{"compound": "decomposition of surface-bound HCHO to surface-bound HCO and H on Ru(0001) with 2.9 coadsorbed PF3 per nm²", "system": "1.02 nm² cell", "method": "rev-vdW-DF2", "remark": "this method missed its lab check on clean surfaces' barriers; any barrier to entering the layer is left out", "ETS − E(gas-phase reactant) [eV]": -1.24}
{"compound": "non-crystalline GeO2", "system": "one triplet O2 molecule, at one cell's bottleneck, in a ring of 8 Ge and 8 O atoms, centred 2.1 Å from the nearest atom of the undisturbed glass, closest contact O to O 2.54 Å", "method": "r²SCAN+rVV10", "remark": "a learned potential made the glass; the search can miss sites where the gas takes an electron or reacts", "distance covered in the barrier-crossing hop [Å]": 5.2, "largest net atomic displacement in the glass network on barrier crossing [Å]": 0.1, "single-jump Ea from the less stable side (coarser settings) [eV]": 0.64, "diffusion barrier of that individual hop from its more stable site, with coarser settings [eV]": 0.67}
{"compound": "bulk SiGe (F-43m) in which 3.12% of the germanium sites are occupied by zinc (impurity density 7.3×10²⁰ cm⁻³)", "system": "ordered alloy, periodic array of neutral dopants, at the undoped r2SCAN lattice, no spin-orbit coupling", "method": "r2SCAN", "remark": "not checked against measurements", "rigid-band Fermi energy measured downward from the valence band edge of the dopant-free host at matched hole density [eV]": 0.451, "g(EF) of the undoped host in the rigid-band model at equal hole concentration [per eV per cm³]": 5.5e+21}
{"compound": "amorphous SiO2 bearing 2.1 trimethylsiloxy (OSiMe3) groups and 2.1 OH groups per nm²", "system": "one impact of a neutral 25 eV Ar atom, incident along the normal, on a line that passes 1.65 Å from H 1.5 Å above the top and 0.92 Å from O 1.2 Å below the top, slab at 0 K, at the moment of the greatest force on the projectile", "method": "r²SCAN molecular dynamics", "remark": "the total energy wasn't well conserved; one trajectory, not a mean; a learned potential made the glass", "projectile kinetic energy [eV]": 14.88}
{"compound": "diamond cubic silicon", "system": "pair made of an indium substitutional and a nickel interstitial, charge 0, spin 1/2, about Cs symmetry, nucleus: Si with 4 Si at 2.33 to 2.36 Å, 4.47 Å from the atom with the most spin, mean of 2 alike", "method": "r²SCAN on HSE06 geometries", "remark": "the isotropic part lacks core polarization", "A_iso(²⁹Si) [MHz]": -17.6, "anisotropic ²⁹Si hyperfine constant b (A∥ = a + 2b) [MHz]": -3.40}
{"compound": "the transition state of the gas-phase ligand exchange WOF4 + Al(C2H5)3 → WO(C2H5)F3 + Al(C2H5)2F", "system": "singlet path, step 1 of 2", "method": "ωB97X-D3(BJ)", "d(Al–F) for the bond formed by the reaction [Å]": 2.03, "Mayer bond order of the Al–F bond formed in the reaction": 0.27}
{"compound": "monoclinic gallium oxide", "system": "pair made of sulfur incorporated on the oxygen sublattice and a gallium monovacancy, charge 0, spin 1/2, on the Ga site with 4 O at a mean 1.84 Å and the O site with 3 Ga at a mean 1.87 Å, about C1 symmetry, nucleus: Ga with 6 O at 1.93 to 2.05 Å, 3.08 Å from the atom with the most spin", "method": "PBEsol on HSE06 geometries", "remark": "a lower, rearranged state exists", "⁶⁹Ga quadrupole coupling constant [MHz]": 13.1, "Voronoi spin population of the atom [electrons]": 0.005}
{"compound": "Sn_Ni substitutional defect at the (011) twin boundary of MnP-type NiSi", "system": "1.51 solute atoms per nm²", "method": "r2SCAN", "shortest Sn–Ni interatomic distance [Å]": 2.58, "shortest Sn–Si interatomic distance [Å]": 2.60, "tin solute charge by Bader partitioning [e]": 0.42, "grain boundary expansion relative to the clean boundary, measured along the boundary normal [Å]": 0.29}
{"compound": "Au-atom interstitial in amorphous SiCN:H film material with hydrogen concentration of 39 at.%", "system": "charge 0, mean over cells", "method": "HSE06 on r²SCAN geometries", "remark": "not checked against measurements; the glass is a bond-switching model; a lower path may be missing; charge or spin leaves the guest in some cells", "energy barrier to migrate 10 Å from the most stable site [eV]": 1.35}
{"compound": "amorphous oxide of Ga and Zn in the atomic ratio 2:1", "system": "O atom (bonded to 2 Ga and 1 Zn at 1.82 to 1.95 Å), defect-free, quenched sample 4", "method": "HSE06 on r²SCAN geometries", "remark": "such values missed their lab check; a learned potential made the glass", "¹⁷O quadrupole coupling C_Q (eQV_zz/h) [MHz]": 5.83}
{"compound": "Hf0.5Zr0.5O2 (polar orthorhombic Pca2₁) doped with Ca on 6.25% of the cation sublattice and charge-balanced by vacancies on 3.12% of O sites", "system": "(001) film at 0% biaxial strain, one quasi-random Hf15Zr15Ca2O62 cell, uniform polarization reversal with the polar and spacer layers swapping roles", "method": "PBEsol", "remark": "the same calculation in r2SCAN+rVV10 missed its lab check; real films switch at far lower fields", "Ec (intrinsic, max. path slope, forward) [MV/cm]": 8.3, "Ec,int from the path's maximum slope, backward direction [MV/cm]": 3.8}
{"compound": "hexagonal La2O3", "space_group": "P-3m1", "system": "Ge on La's site, charge -2, spin 1/2, about C1 symmetry, nucleus: Ge with 2 O at 1.94 to 1.98 Å and 1 La at 3.25 Å, part of the defect and with the most spin", "method": "HSE06", "remark": "this charge is never the stable one", "Voronoi spin population of the atom [electrons]": 0.498, "net s-electron spin within the atom's projector augmented-wave sphere [electrons]": -0.003, "PAW-sphere p spin population of the atom [electrons]": 0.231, "d-projected spin magnetization within the atom's PAW sphere [electrons]": 0.003}
{"compound": "dissociation of adsorbed Ta(CH3)3Cl2 into adsorbed Ta(CH2)(CH3)2Cl2 and H on the Ta-covered, Si-terminated TaSi2(10-12) surface (17.7 Ta nm⁻²)", "system": "1.53 nm² cell", "method": "harmonic transition-state theory on optB88-vdW//rev-vdW-DF2", "remark": "the same calculation in rev-vdW-DF2 missed its lab check on clean surfaces' barriers; the surface itself rearranges; it may split as it lands; the layer has a lower arrangement that the search missed; may be too fast, as any rise to the separated fragments isn't counted", "log10 of the forward rate constant in s⁻¹ at 200 °C": 10.0, "log10 of the forward rate constant in s⁻¹ at 300 °C": 10.8, "log10 of the forward rate constant in s⁻¹ at 400 °C": 11.4}
{"compound": "MeOH adsorbed on GaAs(110), with one OH on each top Ga and one H on each top As", "system": "coverage 0.74 per nm², intact", "method": "HSE06-D3//r²SCAN+rVV10", "remark": "not checked against measurements; the surface is metastable, as it has a lower form", "ΔE_ads (negative means binding) [eV]": -0.76}
{"compound": "Hf0.5Zr0.5O2 (polar orthorhombic Pca2₁) doped with Ba on 3.12% of the cation sublattice and charge-balanced by vacancies on 1.56% of O sites", "system": "(001) film at -3% biaxial strain, one quasi-random Zr16Hf15BaO63 cell, uniform polarization reversal with the polar and spacer layers swapping roles", "method": "r²SCAN+rVV10", "remark": "this method missed its lab check; real films switch at far lower fields", "Ec (intrinsic, max. path slope, forward) [MV/cm]": 15.1, "Ec,int from the path's maximum slope, backward direction [MV/cm]": 11.1}
{"compound": "α-alumina", "system": "sodium incorporated on the aluminum sublattice, charge 0, spin 1, about C1 symmetry, nucleus: O with 4 Al at 1.84 to 2.05 Å, 2.77 Å from the atom with the most spin", "method": "r²SCAN on HSE06 geometries", "remark": "in a test radical the isotropic part was over 25% off the all-electron value", "a_iso(¹⁷O) [MHz]": -2.23, "anisotropic part b of the ¹⁷O hyperfine interaction (A∥ = a_iso + 2b) [MHz]": -2.19}